Computed values

Compound & Symmetry & Functional & Zn 3d orbital occupancy per atom & VBM-referenced center of mass of the occupied Zn 3d partial DOS [eV] & P 3p orbital occupancy per atom & VBM-referenced center of mass of the occupied P 3p partial DOS [eV] \\
\hline
orthorhombic CaZnP14 & Pnma, #62 & r2SCAN & 10 & -6.70 & 3.5 & -3.85 \\